Simulation summary

- bare Pt(111) slab, one impact of a neutral 14.3 eV Xe atom, 45° off-normal incidence, aimed along a line 1.71 Å from one top-layer Pt atom and 0.47 Å from another, substrate temperature 0 K, at the instant of maximum force on the projectile: r2SCAN molecular dynamics (remark: one trajectory, not a mean) projectile force F_proj 15.2 eV/Å, projectile–nearest Pt distance 2.10 angstrom, vertical distance of the projectile below the host's top atom (negative above it) -1.69 angstrom, projectile kinetic energy 6.36 eV